Calculated properties

LuNi3Si2 (space group P6/mmm) by LDA -> average DOS within approximately ±0.2 eV of the Fermi level 0.674 states/eV per atom